| Formula | System | Method | Remark | Change in adsorbate binding energy from the clean surface (positive = weakened, negative = strengthened) [eV] |
|---|---|---|---|---|
| H adatom on Ru(10-15) with a preadsorbed N,N′-dimethylacetamidinate coverage of 2.4 nm⁻² | 1.69 nm² cell, Me-amd: N,N'-dimethylacetamidinate | optB88-vdW//rev-vdW-DF2 | the same calculation in rev-vdW-DF2 missed its lab check on clean surfaces; the clean surface's cell may differ in width | 0.08 |